When BiSb3SeTe5 [R3m] is calculated with MACE-MPA-0+D3(BJ) (machine-learned potential), the mean atomic volume is 31 Å³ per atom.
We ran GGA-PBEsol on InAlPAs [Pm] and found that its hole eff. mass (directional harmonic avg.) is 0.185 m₀.